{"compound": "Ta4CN3(11-20) surface", "space_group": "P-6m2", "system": "5.9 Å slab", "method": "PET-MAD-S 1.6 (machine-learned potential)", "surface energy σ [J m-2]": 3.4}
{"compound": "TiCo2Al2(11-20) surface", "space_group": "R3m", "system": "8.2 Å slab", "method": "r2SCAN", "remark": "doubtful: it includes the strain energy of another functional's geometry", "surface energy σ [J m-2]": 1.5}
{"compound": "CaMgSb2(100) surface", "space_group": "Pmmn", "system": "8.7 Å slab", "method": "r2SCAN", "surface energy σ [J m-2]": 0.7}
{"compound": "Ba2SrZn2Ga2(11-20) surface", "space_group": "R-3m", "system": "4.5 Å slab", "method": "r2SCAN", "surface energy σ [J m-2]": 0.6}